First-principles data

rhombohedral BaSrAsI (space group R3m), -0.8% biaxial strain parallel to (11-20)
functional: HSE06 hybrid DFT
lowest zone-center optical phonon frequency (negative if imaginary): 52.73 cm^-1

trigonal Al$_6$N$_5$P (space group P31m), -1.2% biaxial strain parallel to (0001)
functional: GGA-PBEsol
lowest zone-center optical phonon frequency (negative if imaginary): 193.1 cm^-1
average lattice thermal conductivity at 300 K: 75.90 W/mK
lattice thermal conductivity perpendicular to the c axis at 300 K: 73.91 W/mK
lattice thermal conductivity parallel to c (300 K): 79.89 W/mK
mean κ$_{lat}$ of the monoisotopic crystal at T = 300 K: 75.93 W/mK

hexagonal Cu-Ag compound CuAg (space group P6/mmm), in the unit cell of CuIn
functional: SOGGA
lowest zone-center optical phonon frequency (negative if imaginary): -44.66 cm^-1

rhombohedral Ta-Mo compound Ta$_3$Mo$_4$ (space group R-3m)
functional: EAM (force field)
lowest zone-center optical phonon frequency (negative if imaginary): 111.3 cm^-1

cubic Rh-Sn compound RhSn$_2$ (space group Fm-3m), -1% biaxial strain parallel to (001)
functional: HISS
lowest zone-center optical phonon frequency (negative if imaginary): 140.9 cm^-1

PbCd4Te2Se3 (space group Cm)
functional: GGA-PBEsol
lowest zone-center optical phonon frequency (negative if imaginary): 25.18 cm^-1
average high-frequency dielectric constant: 8.538
zero-frequency electronic refractive index (directional average): 2.922

rhombohedral potassium azide (space group R-3m)
functional: DFT-LDA
lowest zone-center optical phonon frequency (negative if imaginary): 154.6 cm^-1

triclinic ordered MgAs$_{0.5}$P$_{3.5}$ (space group P1), -2% biaxial strain parallel to (001)
functional: GGA-PBEsol
lowest zone-center optical phonon frequency (negative if imaginary): 113.3 cm^-1

orthorhombic LaPdGa$_2$Si (lanthanum palladium gallium silicide) (space group Imm2)
functional: PET-OMat-S (machine-learned potential)
lowest zone-center optical phonon frequency (negative if imaginary): 32.98 cm^-1

tetragonal Nb-Au compound NbAu$_2$ (space group I4/mmm)
functional: MACE-MPA-0 (machine-learned potential)
lowest zone-center optical phonon frequency (negative if imaginary): 73.92 cm^-1

Sr5MgS6 (space group C2/m), +2.4% uniaxial strain along [010], other dimensions held
functional: PET-OMat-S (machine-learned potential)
lowest zone-center optical phonon frequency (negative if imaginary): 39.76 cm^-1

rhombohedral cadmium carbodiimide (space group R-3m), applied [0001]–[11-20] shear of +3%
functional: r2SCAN meta-GGA
lowest zone-center optical phonon frequency (negative if imaginary): 193.6 cm^-1